At the r2SCAN level, ZnWN2 (P63/mmc) shows a single-axis rms displacement u_rms (Zn, 298 K) of 0.079 Å, a single-axis rms displacement u_rms (W, 298 K) of 0.041 Å and a single-axis rms displacement u_rms (N, 298 K) of 0.060 Å.
At the r2SCAN+rVV10 and r2SCAN level, BaAu2S2 (No. 141) shows a ν of the strongest IR band of 339 cm^-1, an intensity of the strongest infrared line of 239 km/mol, a total infrared absorption intensity of 725 km/mol and a highest polar LO phonon frequency of 362 cm^-1.
At the r2SCAN+rVV10 and r2SCAN level, Y2SnTe4 (No. 12) shows a ν of the strongest IR band of 137 cm^-1, an intensity of the strongest infrared line of 710 km/mol, a total infrared absorption intensity of 2644 km/mol and a highest polar LO phonon frequency of 196 cm^-1.
According to r2SCAN, CsSc(SeO3)2 (No. 62) has an average second-order on-site IFC of Cs atoms of 31 N/m, an average second-order on-site IFC of Sc atoms of 233 N/m, an average second-order on-site IFC of Se atoms of 568 N/m and an average second-order on-site IFC of O atoms of 224 N/m.
According to HSE06 with spin–orbit coupling, electrons in the conduction band of layered double perovskite Cs4CdSb2Cl12 has a thermopower at 900 K for a doping level of 1e+18 cm⁻³ of -632 uV/K, a thermopower at 900 K for a doping level of 1e+19 cm⁻³ of -433 uV/K, a thermopower at 900 K for a doping level of 1e+20 cm⁻³ of -237 uV/K and a thermopower at 900 K for a doping level of 1e+21 cm⁻³ of -42 uV/K.
According to r2SCAN, LiPdGaF6 (No. 163) (evaluated at temperature T = 300 K) has a wavenumber below which modes carry 50% of the heat in a polycrystal with 100 nm grains of 70 cm^-1 and a wavenumber below which modes carry 90% of the heat in a polycrystal with 100 nm grains of 144 cm^-1.
According to r2SCAN, CaRh3B2 (No. 191) has a superconducting critical temperature Tc at μ* = 0.10 of 0.00 K and a superconducting critical temperature Tc at μ* = 0.16 of 0.00 K.
At the r2SCAN level, Sc2SeS2 (No. 71) shows a specific heat (300 K) of 0.493 kJ/(kg K).
According to r2SCAN, HoCd3 (No. 63) has a superconducting critical temperature Tc at μ* = 0.10 without 4f magnetic moments of 0.16 K and a superconducting critical temperature Tc at μ* = 0.16 without 4f magnetic moments of 0.00 K.
At the r2SCAN+rVV10 level, InSnTe (No. 166) (evaluated at temperature T = 600 K) shows an a-axis lattice thermal conductivity of 2.6 W/mK, a phonon thermal conductivity along b of 2.6 W/mK and a LTC along the c-axis of 0.62 W/mK.
At the r2SCAN level, ScZr3F15 (R-3c) (at 300 K) shows an a-axis lattice thermal conductivity of a single 100 nm grain of 2.5 W/mK, a lattice thermal conductivity κL of an individual 100 nm crystallite along the b axis of 2.5 W/mK and a c-axis lattice thermal conductivity of a single 100 nm grain of 3.5 W/mK.
At the r2SCAN+U and HSE06 level, Ba3Fe2TeO9 (No. 186) (remark: signs depend on the cell's orientation) shows a piezoelectric coefficient d15 of -10.3 pC/N, a piezoelectric coefficient d31 of -0.9 pC/N and a piezoelectric coefficient d33 of -1.4 pC/N.
At the HSE06 with spin–orbit coupling level, SbS2 (No. 12) shows an intrinsic charge-carrier density (ni, 900 K) of 3.8e+15 cm⁻³.
According to r2SCAN, ScNiSi3 (No. 65) has a λep of 0.44, a relative contribution of the three lowest phonon branches to λ of 12 %, a Tc of 0.78 K, a superconducting critical temperature Tc (anisotropic calculation) of 1.3 K, a Tc (McMillan) of 0.86 K and an Allen-Dynes superconducting critical temperature of 0.87 K.
At the r2SCAN+rVV10 level, ZnMnTe2 (No. 115) (evaluated at temperature T = 300 K) shows a κ_lat of 10 W/mK, an isotope-pure lattice thermal conductivity (LTC) of 10 W/mK, a lattice contribution to the thermal conductivity with 100 nm grains of 4.2 W/mK, a lattice heat diffusivity of 7.4 mm²/s, a CV of 1.36 MJ/(m³ K) and a heat-capacity-weighted anharmonic phonon linewidth as a percentage of frequency of 1.1.
At the r2SCAN level, Na3SbO4 (trisodium antimonate) (No. 13) (evaluated at temperature T = 300 K) shows an a-axis lattice thermal conductivity of a single 100 nm grain of 2.6 W/mK, a lattice thermal conductivity κL of an individual 100 nm crystallite along the b axis of 1.9 W/mK and a c-axis lattice thermal conductivity of a single 100 nm grain of 3.1 W/mK.